Computed values

With HSE06@PBE, we obtain for LuGaYN₃ [Imm2] a calculated VBM–CBM gap of 2.29 eV.
Calculations on Y2HfTiO7 [Cm] (+1% biaxial strain in the (100) plane) with DFT-PBE yield a reciprocal of the direction-averaged inverse hole effective mass of 1.521 m₀.
In the lab, FePd (CuAu (L1_0) type, ordered, P4/mmm) shows an ordered moment of 2.9 μB (for Fe, extrapolated to 0 K, neutron diffraction and magnetization). Calculations on FePd [P63/mmc] with SCAN yield a mean density of states in a window of roughly ±0.2 eV centred on E_F of 0.840 states/eV per atom, a Fermi velocity averaged over the Fermi surface of 3.532 10⁵ m/s, a spin polarization near the Fermi level of -68.46 % and a maximum site-projected spin moment of 3.098 Bohr magnetons.
With DFT-PBE, we obtain for ScGaN₂ [C2/m] (+1% biaxial strain parallel to (001)) a unit-cell parameter a of 10.42 Å, a cell parameter along the b axis of 3.147 Å, a lattice parameter c of 5.355 Å, a ρ of 5.473 g cm⁻³, an average nearest-neighbor distance of 2.164 Å and a d_min(Sc–first shell) of 2.157 Å.